Within r2SCAN meta-GGA, the point defect Mo_{Ba} in rhombohedral barium titanium oxide (remark: the spin is unsure; this charge state isn't settled) is found to have a local magnetic moment on the Mo atom in charge state +3, within its PAW sphere of 0.86 μ_B, a local magnetic moment on the Mo atom in charge state +2, within its PAW sphere of 1.68 μ_B and a local magnetic moment on the Mo atom in charge state +1, within its PAW sphere of 2.51 μ_B.